First-principles data

bare Mo(110) surface versus a methylated amorphous SiO<sub>2</sub> surface used to model SiOCH, with 2.8 Si-CH<sub>3</sub> and 1.4 OH per nm², initial uptake of MoO2Cl2 after the inhibitor (dimethylamino)trimethylsilane (100 Pa; a full layer wherever it stays), gas-phase precursor at a pressure of 10 Pa
functional: transition-state theory on rev-vdW-DF2//r²SCAN+rVV10 (no better than guessing on published processes)
remark: this method missed its lab check on sticking probabilities; first steps on ideal surfaces, not a film's selectivity; one patch of a glass that a learned potential made; the slab may have a lower form; this approach missed its lab check on selectivity; uptake on Mo(110) may be too high
log10[uptake rate on Mo(110) / uptake rate on SiOCH] at 250 °C: 10.9
log10[uptake rate on Mo(110) / uptake rate on SiOCH] at 400 °C: 9.4
log10[uptake rate on Mo(110) / uptake rate on SiOCH] at 550 °C: 8.4